{"formula": "cubic ZrN (zirconium nitride)", "sg": "Fm-3m", "case": "phosphorus trapped by the nitrogen vacancy, phosphorus with 6 Zr in its first coordination shell", "xc": "r2SCAN meta-GGA", "remark": "not checked against measurements", "binding energy of interstitial P to the vacancy (positive if they attract, without zero-point energy) [eV]": 5.79, "binding energy of interstitial P to the vacancy (positive if they attract, with zero-point energy) [eV]": 5.79}